compound; space group; system; theory; remark; result; experimental value
trigonal Sb₄SiTe₇; #164; -; r2SCAN+D4; -; cell volume per atom 31.5 Å3/atom; -
hexagonal Sc₁₀In₃Sb₃; #189; -; r2SCAN meta-GGA; the magnetic order is undecided; "maximum local magnetic moment 0.15 Bohr magnetons; volume magnetization μ_0M 0.04 T; magnitude of the spin polarisation of the Fermi-level density of states 12 %"; -
Sc6AsSe3; P21/m; -; r2SCAN meta-GGA; -; E_form -1.35 eV/atom; -
tetragonal Y₂Ti₂O₅S₂; #139; -; r2SCAN meta-GGA; -; cell volume per atom 14.8 Å3/atom; -
triclinic Sr₇W₁₆AsO₄₈; #1; -; r2SCAN+U; -; E_form -2.35 eV/atom; -
hexagonal SrRh₆B₄; #191; -; r2SCAN meta-GGA; -; compression modulus 194 GPa; -
cubic BaPtGe; #198; -; r2SCAN meta-GGA; -; compression modulus 73 GPa; -
orthorhombic GaPSe₂S₂; #16; (001) surface plane; HSE06, as a correction to r2SCAN+rVV10; -; "ionization energy of the lowest-energy surface (HSE06) 6.04 eV; HSE06 electron affinity 3.50 eV"; -
hexagonal CaAl₂O₄; #182; -; r2SCAN+rVV10; -; E_form -3.22 eV/atom; CaAl2O4 (P21/c): formation enthalpy = -556.18 kcal/mol (298 K)
Y2CoSn6; Cmmm; compare: mixture; DFT (PBEsol); -; "V_PBEsol 23.32 Å3/atom; E_form at the PBEsol level -0.496 eV/atom"; -
orthorhombic Ti₂TaC₃; #62; -; DFT (PBEsol); -; compression modulus 295 GPa; -
monoclinic WO(P₂O₇); #12; -; r2SCAN+rVV10; -; cell volume per atom 12.1 Å3/atom; -
Sr7Nb6O20N; P-1; no spin; r2SCAN meta-GGA; -; E_form -3.10 eV/atom; -
orthorhombic LaTiO₃; #62; -; r2SCAN meta-GGA; -; "maximum local magnetic moment 0.55 Bohr magnetons; volume magnetization μ_0M 0.00 T; magnitude of the spin polarisation of the Fermi-level density of states 0.00 %; energy change from FM to the most stable non-FM ordering -14 meV per magnetic atom"; "ordered moment = 0.45 μB (orthorhombic, for Ti, 10 K); LaTiO3 (phase not stated): saturation moment per atom = 0.0014 μB (4.2 K, weak ferromagnet)"
monoclinic Cs₂Gd₆N₂Te₇; #12; -; r2SCAN+rVV10; -; "D_calc 6.26 g cm⁻³; E_hull (compound itself excluded from the hull) -6 meV atom⁻¹; cohesive energy 4.93 eV/atom"; -
monoclinic Ti₄CO₅; #12; (100) surface plane, sites: 1; RPA, on RPBE's structures; -; H adsorption energy (RPA) 0.25 eV; -